{"formula": "amorphous SiO₂ (densified)", "case": "one NH3 molecule, TS geometry at one supercell's bottleneck, ringed by 8 Si and 8 O atoms and centred 1.9 Å from the nearest atom of the empty host, with a closest H–O contact of 1.99 Å", "xc": "r²SCAN+rVV10", "remark": "the glass is a bond-switching model", "ω_harm of the guest (7th highest mode, fixed host) [1/cm]": 550, "ω_harm of the guest (8th highest mode, fixed host) [1/cm]": 510, "ω_harm of the guest (9th highest mode, fixed host) [1/cm]": 400, "ω_harm of the guest (10th highest mode, fixed host) [1/cm]": 350, "ω_harm of the guest (11th highest mode, fixed host) [1/cm]": 250}
{"formula": "amorphous carbon-doped silicon oxide (SiCOH) with a methyl/Si molar ratio of two thirds (represented by Si₂₇C₁₈O₄₅H₅₄)", "case": "one CH4 molecule, lowest-energy interstitial site of one cell, centre 2.85 Å from the nearest pristine host atom, shortest nonbonded contact H···H 2.64 Å, static configuration", "xc": "r²SCAN+rVV10", "remark": "the glass is a bond-switching model", "maximum guest harmonic frequency in the frozen-host approximation [1/cm]": 3130, "2nd highest harmonic frequency of the guest (host atoms fixed) [1/cm]": 3120, "ω_harm of the guest (3rd highest mode, fixed host) [1/cm]": 3120, "ω_harm of the guest (4th highest mode, fixed host) [1/cm]": 3000, "ω_harm of the guest (5th highest mode, fixed host) [1/cm]": 1540, "ω_harm of the guest (6th highest mode, fixed host) [1/cm]": 1540}